DFT results

1. Li₄SrPb₃N₄ (space group I-42m): revTPSS (remark: doubtful: it includes the strain energy of another functional's geometry) energy of mixing from LiSrN and LiPbN in the P42/mmc structure 1.829 meV/atom